First-principles data

Task: estimate the rVV10 result for SiCl3Br in Pmn21 (remark: without LO-TO splitting).
Answer: ω$_{max}$(Γ) 564 cm^-1

Task: estimate the r²SCAN result for MgZnRh$_{2}$N$_{2}$ in P4/mmm (remark: without LO-TO splitting).
Answer: ω$_{max}$(Γ) 719 cm^-1